According to DFT (PBEsol), PtNiTi6 (#200) has a ΔHf of -0.44 eV atom⁻¹.

At the r2SCAN meta-GGA level, InNiZrLi (#129) shows a ΔHf of -0.25 eV atom⁻¹.

At the r2SCAN+rVV10 level, PbSbF5 (#9) (remark: doubtful: it includes the strain energy of another functional's geometry) shows a ΔHf of -2.59 eV atom⁻¹.

According to HSE06+D3(BJ), Pd4Te3SeCl8 (Cm) (remark: doubtful: it includes the strain energy of another functional's geometry) has a ΔHf of -0.55 eV atom⁻¹.

According to HSE06 hybrid DFT, CoPtNi4Si6 (Pmm2) (remark: doubtful: it includes the strain energy of another functional's geometry) has a ΔHf of -0.48 eV atom⁻¹.

At the DFT-LDA level, CdAuAgO2 (#15) (remark: doubtful: it includes the strain energy of another functional's geometry) shows a ΔHf of -0.43 eV atom⁻¹.

At the DFT (PBEsol) level, Cu2Ni7 (#162) shows a ΔHf of 0.03 eV atom⁻¹.

According to DFT (PBEsol), NiPd2RuSi4 (#6) has a ΔHf of -0.62 eV atom⁻¹.

According to r2SCAN meta-GGA, GaIr2U2 (#127) (remark: doubtful: it includes the strain energy of another functional's geometry) has a ΔHf of -0.62 eV atom⁻¹.

At the HSE06 hybrid DFT level, Ag3CeSb2 (#164) (remark: doubtful: it includes the strain energy of another functional's geometry) shows a ΔHf of -0.63 eV atom⁻¹.

According to r2SCAN meta-GGA, Ni4TaZr2Si4 (#44) has a ΔHf of -0.82 eV atom⁻¹.

At the SOGGA level, Pt3Nb (#139) shows a ΔHf of -0.68 eV atom⁻¹.

At the r2SCAN meta-GGA level, Al2Ga3P4Sb (#160) shows a ΔHf of -0.49 eV atom⁻¹.

At the HSE06 hybrid DFT level, AlCd3Ni4 (#139) shows a ΔHf of -0.12 eV atom⁻¹.

According to SCAN+rVV10, Cu3MoTi4 (#123) (remark: doubtful: it includes the strain energy of another functional's geometry) has a ΔHf of -0.16 eV atom⁻¹.

According to r2SCAN meta-GGA, Mo2TaHfO8 (#12) has a ΔHf of -2.74 eV atom⁻¹.